Computed values

| compound | space group | system | method | calculated E_gap [eV] |
|---|---|---|---|---|
| rhombohedral ordered In₁.₅Ga₀.₅O₃ | R3 | - | HSE06 hybrid DFT | 3.01 |
| orthorhombic Rb₂NaAgTiSe₄ | C222 | at 8 gigapascals | r²SCAN50 | 4.12 |
| Ti3Pb | Cmcm | - | HISS | 0.00 |
| NbAl | P21/m | - | DFT (PBEsol) | 0.00 |